Computed values

[r2SCAN+rVV10] fluorinated β-Ga2O3(010) with 11.6 F/nm², reaction GaBr* + F* + SiBr4(g) → GaBr2* + SiFBr3(g) at a top Ga atom (originally bonded to 3 F and 2 O), periodic surface cell, 1.37 nm² in area (remark: not checked against measurements; a state may be metastable; the surface is metastable, as it has a lower form): reaction energy of the ligand's uptake = -0.54 eV
[RPBE//r2SCAN+rVV10] clean (10-10) facet of wurtzite-structure ZnO, reaction ZnCl2(PEt3)* + PEt3(g) → ZnCl2(PEt3)2* at a top Zn atom (originally bonded to 3 O), periodic surface cell, 1.34 nm² in area (remark: not checked against measurements; a state may be metastable): reaction energy of the ligand's uptake = 0.18 eV
[HSE06-D3(BJ)//r2SCAN+rVV10] clean (111) surface of bixbyite Y2O3, reaction Y* + CH3OH(g) → Y(OCH3)* + H* (on O) at a top Y atom (originally bonded to 5 O), periodic surface cell, 1.94 nm² in area (remark: not checked against measurements; a state may be metastable): reaction energy of the ligand's uptake = -0.71 eV
[RPBE//r2SCAN+rVV10] CaO (100) surface, no adsorbates, reaction Ca* + Hhfac(g) → Ca(hfac)* + H* (on O) at a top Ca atom (originally bonded to 5 O), periodic surface cell, 1.37 nm² in area (remark: not checked against measurements): reaction energy of the ligand's uptake = -1.40 eV
[rev-vdW-DF2//r2SCAN+rVV10] CoCl2(10-14) facet, reaction Co(CO)* + CO(g) → Co(CO)2* at a top Co atom (originally bonded to 5 Cl), periodic surface cell, 1.49 nm² in area (remark: not checked against measurements; another spin state is close in energy): reaction energy of the ligand's uptake = -0.90 eV
[rev-vdW-DF2//r2SCAN+rVV10] amorphous Al2O3 with 7.2 F/nm², reaction Al* + pyridine(g) → Al(py)* (py = pyridine) at a top Al atom (originally bonded to 2 O and 2 F), periodic surface cell, 1.11 nm² in area (remark: not checked against measurements; one patch of a glass that a learned potential made; the surface is metastable, as it has a lower form): reaction energy of the ligand's uptake = -1.79 eV
[HSE06-D3(BJ)//r2SCAN+rVV10] amorphous HfOF2, reaction Hf* + F* + Hhfac(g) → Hf(hfac)* + HF(g) at a top Hf atom (originally bonded to 6 F), periodic surface cell, 1.39 nm² in area (remark: not checked against measurements; a state may be metastable; one site of one small amorphous model): reaction energy of the ligand's uptake = -0.31 eV
[rev-vdW-DF2//r2SCAN+rVV10] sixfold-coordinated site on GaF3(01-12), reaction Ga* + F* + HCl(g) → GaCl* + HF(g) at a top Ga atom (originally bonded to 6 F), periodic surface cell, 2.01 nm² in area (remark: not checked against measurements): reaction energy of the ligand's uptake = -0.24 eV